DFT results

Formula, Symmetry, System, experiment, Theory, Remark, Result
Nb6NiRh, #200, -, -, DFT (r2SCAN), -, elongation of the equilibrium shape 1; flatness of the equilibrium shape 1; share of the equilibrium shape on its main form of face 42.6 %; mean surface energy of the equilibrium shape 2.56 J/m²; formation energy of a 5 nm particle 0.135 eV per atom; sphericity of the equilibrium shape 0.98
corundum-type Mg4Ta2O9(0001) surface, -, -, -, DFT (r2SCAN), -, surface energy 1.23 J/m²
Hf2Zr2O, P4/mmm, (100) surface, -, DFT (r2SCAN), "on the HfZr side of (100), next to Hf and Zr", barrier to splitting adsorbed N2 in r2SCAN 0.63 eV; energy of N2's fragments side by side in r2SCAN -8.17 eV
InCr4S8, #216, -, -, DFT (r2SCAN), -, calculated band gap 0.00 eV
SrNdMgTaO6, #7, -, -, DFT (r2SCAN), -, density 7.07 g/cm³; energy above competing phases -4 meV/atom
CdI, #164, -, -, hybrid DFT (HSE06), -, calculated least direct gap 2.40 eV; calculated band gap with spin-orbit coupling 2.27 eV
SrCuGa(100) surface, #198, -, -, r²SCAN+rVV10, -, surface energy 1.06 J/m²
Mn5Ni8Sn3, #166, -, -, r²SCAN+rVV10, -, density 8.65 g/cm³; energy above competing phases 16 meV/atom; cohesive energy 4.44 eV/atom; states at Fermi level 0.55 per eV per atom
AgAlSnSe4, #82, -, AgAlSnSe4 (tetragonal): band gap 1.85 eV, DFT (r2SCAN), -, calculated band gap 1.58 eV
PrRhBr, P-3m1, -, -, hybrid DFT (HSE06), 4f levels left out, calculated band gap 0.00 eV
Zr2Fe3Si, #194, -, -, DFT (r2SCAN), -, volume 14.6 Å³ per atom
CdI2-type magnesium iodide, #164, -, -, rev-vdW-DF2, -, net magnetic moment 0.00 μB per atom
Yb2V2O7, Fd-3m, -, -, DFT (r2SCAN), -, calculated band gap 0.00 eV
NaCa2Cl5, #63, -, -, r²SCAN+rVV10, -, net magnetic moment 0.00 μB per atom
Ba2Hf3O8, #12, -, -, DFT (r2SCAN), -, formation energy -3.58 eV per atom
GeS2F12, Pnnm, -, -, r²SCAN+rVV10, -, formation energy -2.10 eV per atom
orthorhombic BiSbSe3, Pnma, interstitial Se, -, the study of a defect in HSE06 (with r²SCAN+rVV10's lattice and size correction), -, "defect's donor level by HSE06, below the conduction-band bottom 0.85 eV; defect's acceptor level by HSE06, above the valence-band top 1.28 eV; defect's deepest level by HSE06, from the nearer band edge 0.59 eV"
UHf4C5, R-3m, (10-17) surface, -, r²SCAN+rVV10, -, surface energy 2.44 J/m²
Be2Si2AsP3, C2, -, -, DD-r²SCANH with spin-orbit coupling, -, calculated band gap 1.71 eV
CuGa3As2Te2, #115, -, -, "a learned potential, on slabs that it relaxed and DFT didn't", -, "mean surface energy of the equilibrium shape, from slabs that a learned potential relaxed and DFT didn't 0.64 J/m²; share of the equilibrium shape on its main form of face, from slabs that a learned potential relaxed and DFT didn't 49 %; flatness of the equilibrium shape, from slabs that a learned potential relaxed and DFT didn't 1.501; elongation of the equilibrium shape, from slabs that a learned potential relaxed and DFT didn't 1; sphericity of the equilibrium shape, from slabs that a learned potential relaxed and DFT didn't 0.91"
Mg2PN3, Cmc21, neutral Mg vacancy, -, DFT (r2SCAN), -, change of the net moment by a vacancy 1.79 μB
Np3Ni8Zn, #160, -, -, DFT (r2SCAN), -, formation energy -0.29 eV per atom
VAl, Cmmm, -, -, DFT (r2SCAN), -, net magnetic moment 0.00 μB per atom
Cu2VO3(AsO4), #9, (001) face, -, r²SCAN+U+rVV10, may be polar, surface energy 0.83 J/m²